| formula | symmetry | method | theoretical Eg [eV] |
|---|---|---|---|
| LaTiTaO6 | P212121 | r²SCAN | 3.54 |